formula  symmetry  system  functional  volume [Å^3/atom]
Cu2HgGeS2Te2  Fmm2, No. 42  -  MACE-MPA-0 (machine-learned potential)  25.1
MgCd3SSe3  R3m  -1% biaxial strain in the (0001) plane  PET-OMat-S (machine-learned potential)  27.9